First-principles data

When Cu4GaY in No. 65 is calculated with r²SCAN, the calculated energy band gap is 0.0 eV. When Cd4SeTe3 in No. 115 is calculated with GGA-PBEsol, the lowest optical phonon frequency at Γ (imaginary shown as negative) is 31.74 cm⁻¹, the average κL at 300 K is 4.582 W/m-K, the phonon thermal conductivity κph in the plane normal to c at 300 K is 4.679 W/m-K, the lattice thermal conductivity κL along c at 300 K is 4.388 W/m-K and the lattice thermal conductivity (κxx + κyy + κzz)/3 at 300 K with one isotope per element is 4.651 W/m-K. When AlF6Ir in No. 148 is calculated with vdW-DF2, the lowest optical phonon frequency at Γ (imaginary shown as negative) is 161.9 cm⁻¹. We ran r²SCAN on FrHgLiS2 in No. 119 ([110]–[001] shear strain: +1.5%) and found that its strain-induced change in total energy is 0.261 meV atom⁻¹ and its shearing stress is 0.211 GPa. When IrTa in No. 63 is calculated with GGA-PBEsol (remark: without LO-TO splitting), the maximum zone-center phonon frequency (no LO-TO splitting) is 198 cm⁻¹. We ran PET-OMAD-S+D3(BJ) (machine-learned potential) on zinc(II) oxide (uniaxial strain ε = +1% along [1-100]) and found that its strain-induced change in total energy is 0.361 meV atom⁻¹ and its uniaxial stress (tension positive) is 1.034 GPa. When Ru2CuAl3 in P3m1 is calculated with PET-MAD-S 1.6 (machine-learned potential), the stiffness matrix element C44 is 76.82 GPa, the polycrystalline Poisson's ratio ν (Hill average) is 0.257, the polycrystalline longitudinal elastic wave velocity vl is 6.343 km/s, the speed of sound (shear waves, polycrystal) is 3.626 km/s and the elastic Debye temperature θD is 498.9 K. We ran GGA-PBEsol on SnTi3 in No. 221 (uniaxial strain ε = -0.5% along [111]) and found that its lowest optical phonon frequency at Γ (imaginary shown as negative) is 164.8 cm⁻¹.